Calculated properties

## C1 In1 N1 Zr1, thin (110)-oriented layer, about 9 Å thick (on the ordered crystal's own axes), with Al for the outermost In
PBEsol results
D(E) averaged from about 0.2 eV below to about 0.2 eV above E_F: 0.229 states/eV per atom

## cesium hexaiodostannate(IV) (Fm-3m), tin-site gallium (Ga_Sn), 1 in 4
PBEsol results
substitutional energy: 0.67 eV

## hafnium orthosilicate (10-10) surface (P63mc), 5.1 Å film
PBEsol results
γ_surf: 0.44 J m⁻²

## Hf5ZrN6 (P2/m), neutral Hf vacancy (site 1 of 3), 24-atom cell
PBEsol results
D(E) averaged from about 0.4 eV below to about 0.4 eV above E_F: 0.249 states/eV per atom

## rutile vanadium(IV) oxide (1 0 0) surface, 4.6 Å film
PBEsol results
magnetic moment: 0.33 Bohr magnetons per atom

## Al3 B3 N3 P1 Sb2 (P-62m)
PBE+D3(BJ) results
volume per atom: 15.2 A^3/atom

## C1 Li4 Sr1 Te1 (11-20) surface (R3m), 8.5 Å film
PBE results
nearest-neighbor distance averaged over all atoms: 2.336 Å
film thickness t from the outermost nuclear positions: 7.376 Å
shortest interatomic distance: 2.050 Å

## C3 Hf4 N1 (Pm-3m)
LDA results
volume per atom: 11.8 A^3/atom

## N6 Nb3 Ta2 Zr1 (Cm)
PBEsol results
D(E) averaged from about 0.4 eV below to about 0.4 eV above E_F: 0.274 states/eV per atom

## Mo1 Si8 W3 (Pmmm), neutral tungsten vacancy (V_W) (site 1 of 2), 24-atom cell, from the pure elements
PBEsol results
remark: doubtful: it includes the strain energy of another functional's geometry
E_f: 3.50 eV

## Zn, (0001) film, about 7 Å thick
WC results
D(E) averaged from about 0.2 eV below to about 0.2 eV above E_F: 0.202 states/eV per atom

## Nb1 O10 Sb2 Ta1 (P1)
PBEsol results
remark: doubtful: it includes the strain energy of another functional's geometry
mixing energy relative to NbSbO5 and TaSbO5 in the Cc structure: 0.195 meV per atom

## Cl4 Mg1 Zn1 (C2/m), atomically thin sheet, 1 layer
PBE+D3(BJ) results
remark: doubtful
directionally averaged hole effective mass (harmonic mean): 1.127 m_e

## WGeSi (I4mm), (100) surface, 4.9 Å film
PBEsol results
work function φ: 4.86 eV

## AlBr3 (C2/m), sheet, 3 layers
HSE06@PBE results
electron affinity χ: 2.82 eV

## As1 Ga1 In1 N1 (R3m), neutral antisite gallium on the arsenic sublattice (Ga_As), 28-atom cell
PBEsol results
D(E) averaged from about 0.4 eV below to about 0.4 eV above E_F: 0.150 states/eV per atom

## zinc(II) selenide, thin (110)-oriented layer, about 12 Å thick
WC results
electron affinity χ: 4.01 eV

## Ge3 Si5 Sn6 (Cm)
r²SCAN results
D(E) averaged from about 0.4 eV below to about 0.4 eV above E_F: 0.072 states/eV per atom

## InGaPSb (P3m1), (11-20) surface, 8.5 Å film
PBE results
electron affinity χ: 3.92 eV

## Ir1 La1 Si3 (I4mm), silicon-site aluminum (Al_Si) (5-fold site), 1 in 15
r²SCAN results
D(E) averaged from about 0.4 eV below to about 0.4 eV above E_F: 0.288 states/eV per atom

## C3 Ge2 Si5 (Imm2), silicon-site gallium (Ga_Si) (site 3 of 3), 20% Ga
optB88-vdW results
remark: doubtful
D(E) averaged from about 0.4 eV below to about 0.4 eV above E_F: 0.076 states/eV per atom

## Ge1 S1 Se1 (P3m1)
PBE results
calculated HOMO-LUMO energy gap ΔE_HL: 0.143 eV

## monoclinic KO3Cl (0 1 0) surface (P21/m), 16.8 Å film
HSE06@PBE results
E_vac − E_VBM: 7.79 eV

## Ga1 Na1 S1 Se1 (P3m1)
PBE results
volume per atom: 20.7 A^3/atom